DFT results

HSE06 on r2SCAN geometries run on reduced-density amorphous InGaZnO₄ (ρ = 5.24 g cm⁻³), In atom (neighbours O at 2.04, 2.09, 2.10 and 2.10 Å; nearest metal Zn at 3.21 Å; 4.87 Å from the defect) at an O vacancy (charge +1; the missing O was bonded to 1 Ga and 2 Zn; nearest metals Ga at 1.9 Å, Zn at 2.3 Å, Zn at 2.3 Å, Zn at 3.1 Å and In at 3.7 Å) (remark: a learned potential made the glass; this form is never the stable one in HSE06) finished: s contribution to the local spin moment in the PAW sphere = 0.001 electrons, p spin population ρ_p inside the atom's PAW sphere = 0.000 electrons, d contribution to the atomic spin moment inside the PAW sphere = 0.000 electrons
ωB97M(2)//PBE0-D3(BJ) run on gas-phase reaction BMe3 + H2S → BMe2(SH) + CH4 (remark: not checked against measurements) finished: ΔrH(298 K) = -84.5 kJ mol⁻¹
HSE06 run on ZnNi₂Ge (Fm3̄m), DFT-r2SCAN optimised crystal structure finished: Fermi velocity averaged over the Fermi surface = 9.87 ×10⁵ m/s
ωB97M-V/C-PCM//B3LYP-D4 run on the aqueous cleavage of the Si-N bond of Si(NHSiH3)(OSiH3)(OH)-NHSiH3 (a cluster model of silicon oxynitride) by F⁻, 3 further explicit waters, etchant at 1 mol/L, associative path (remark: this method missed its lab check) finished: ΔG_RC relative to isolated reactants (T = 25 °C) = 20.4 kJ mol⁻¹, G_rel of the 1st TS (forming Si–F bond, 25 °C, zero at separated reactants) = 42.9 kJ mol⁻¹, relative free energy ΔG of the adduct IM1 at 25 °C (separated reactants taken as zero) = 16.2 kJ mol⁻¹, ΔG‡(TS2, H transfer) measured from the separated reactants at 25 °C = 63.1 kJ mol⁻¹, Gibbs free energy of the second intermediate (adduct) relative to the separated reactants at 25 °C = 57.2 kJ mol⁻¹, free energy of the third transition state (Si-N bond breaking with hydrogen transfer) with respect to the isolated reactants at 25 °C = 57.7 kJ mol⁻¹
HSE06+rVV10 on r2SCAN+rVV10 geometries run on lone tantalum atom on a free-standing one-layer 1T-HfS₂ membrane with one missing S atom in the top face, adsorbed from above, 47-atom sheet supercell finished: HOMO energy relative to the vacuum level on the atom's side = -5.44 eV, bottom empty electronic level, measured from the vacuum level on the side where the atom sits = -4.58 eV
HSE06 run on (Mg, Ti)-codoped w-AlN with Mg on 12.5% and Ti on 12.5% of cation sites, zero stress, one Al₃₆Mg₆Ti₆N₄₈ special quasirandom structure (SQS) (remark: not checked against measurements) finished: a = 3.170 Å, c lattice parameter = 4.981 Å
RPBE run on Ag self-diffusion along the Σ9 (221)[1-10] symmetric tilt grain boundary in fcc Ag (remark: the same calculation in r2SCAN missed its lab check) finished: E_m of the Ag vacancy along [11̄0] = 0.17 eV, E_m of the Ag vacancy along [114̄] = 0.17 eV, silver self-interstitial migration barrier, [11̄0] direction = 0.29 eV
r2SCAN-D4/SMD//B3LYP-D4 run on the aqueous cleavage of the Ga-P bond of Ga(OH)2(H2O)-PH2 (a cluster model of GaP) by acid hydrolysis with H3O⁺, 4 further explicit waters, etchant at 1 mol/L, hydrolysis (remark: this method missed its lab check; in ωB97M-V/SMD it lies below a neighboring minimum, so is no barrier from that side; includes the metal's uptake of water; the metal may hold too few waters) finished: ΔG of TS2 vs. separated reactants (Ga–P cleavage, 25 °C) = -10.7 kJ mol⁻¹
PBEsol run on wurtzite gallium nitride, ruthenium interstitial (Ruᵢ), in the energetically most favorable arrangement on its migration route (remark: not checked against measurements) finished: lowest diagonal component of the elastic dipole tensor in its principal axes, for charge state +2 and a Fermi level at the valence band edge (positive if it swells the crystal) = 7.2 eV, P_2 (principal elastic dipole components ordered P_1 ≤ P_2 ≤ P_3, positive = expansive), q = +2, E_F = E_VBM = 21.0 eV, largest principal value of the elastic dipole tensor in charge state +2 with the Fermi level at the VBM (positive for lattice expansion) = 21.0 eV
r2SCAN+rVV10 run on clean (111) surface of copper, reaction HfCp(NMe2)3 → C11H22HfN3* + H* (by C-H scission; HfCp(NMe2)3 = (cyclopentadienyl)tris(dimethylamido)hafnium) at a full inhibitor layer of aniline (bound by aniline → C6H6N* + ½ H2; 5.4 per nm²), less one molecule per cell,, slab cell with a surface area of 1.48 nm² (remark: an unconfirmed saddle) finished: reacting C-H distance at the transition state = 1.76 Å, reacting H-Cu distance at the transition state = 3.30 Å, reacting C-Cu distance at the transition state = 4.59 Å
harmonic transition-state theory on rev-vdW-DF2 run on the reaction CH3CHC* → CH2CHC* + H* on Rh(211) (remark: this method missed its lab check on barriers) finished: log10 of the forward rate constant in s⁻¹ at 200 °C = 11.2, log10 of the forward rate constant in s⁻¹ at 300 °C = 11.4, log10 of the forward rate constant in s⁻¹ at 400 °C = 11.6, 300 °C reverse rate constant per site at unit coverages, log10(k/s⁻¹) = 7.7
PBE0-D3(BJ)//ωB97X-D3(BJ) run on gas-phase dissociative ionization e⁻ + BMe3(NMe3) → BMe3 + NMe3⁺ + 2 e⁻ (remark: not checked against measurements) finished: thermochemical onset at 0 K = 8.18 eV
BEEF-vdW on rev-vdW-DF2 geometries run on WO₃(001) (monoclinic, clean surface), ordered monolayer of the thiol C2H6S (R-SH → RS* + H*, R = ethyl, H* on a surface anion), molecular coverage 1.84 nm⁻², 1 per periodic cell (remark: not checked against measurements; protons moved, so the layer isn't quite the equation's product) finished: energy of reaction per attached molecule starting from the unfunctionalised substrate and the gas (negative if downhill) = -0.68 eV
r2SCAN + SOC + Boltzmann transport with a constant mean free path run on Ir₂CaGe₂ (I4/mmm), DFT-r2SCAN optimised crystal structure (remark: the same calculation in r2SCAN missed its lab check) finished: low-field ordinary Hall constant at 295 K for a field applied along the a direction (positive if hole-like) = 2.63 ×10⁻¹⁰ m³/C, R_H (ordinary, B → 0, B ∥ c, T = 295 K, negative if electron-like) = -3.51 ×10⁻¹⁰ m³/C, orientationally averaged weak-field ordinary Hall coefficient at 295 K = 0.584 ×10⁻¹⁰ m³/C
ωB97M-V/C-PCM//B3LYP-D4 run on aqueous cleavage of the B-N bond of B(OH)2-NHBH2 (a cluster model of boron nitride) by OH⁻, plus 3 explicit H2O, etchant conc. 1 M, proceeding associatively (remark: this method missed its lab check; the change with temperature is unreliable) finished: log10 of the reaction rate per bond in 1/s from the Eyring equation at 80 °C with 1 M etchant = -0.6
PBEsol run on amorphous SiO₂ with 4.1 OH/nm², band of the antisymmetric C-H stretch of CH3 bonded to C (4 modes per cell) at the reacting site after the step O-H* + O-Hf(NEtMe)3* → (O)2Hf(NEtMe)2* + HNEtMe (earlier: Hf(NEtMe)4 binds at O-H and loses NEtMe as HNEtMe), A_cell = 1.5 nm² (remark: not checked against measurements; one small patch, and a learned potential made the glass; the product may have lower forms; rough, from few k-points) finished: IR intensity per cell summed over both in-plane directions = 63 km/mol